We ran PBEsol on HSE06 geometries on Nb on Hf's site next to Sn on Hf's site in monoclinic HfO2 (P21/c) (charge -2, spin 1/2, about C1 symmetry, nucleus: Hf with 7 O at 2.05 to 2.23 Å, 3.39 Å from the atom with the most spin) (remark: hardly checked against measurements for such a metal; the isotropic part lacks core polarization) and found that its isotropic ¹⁷⁷Hf hyperfine coupling a is 19.4 MHz and its axial ¹⁷⁷Hf hyperfine coupling b (A∥ = a + 2b) is 0.37 MHz.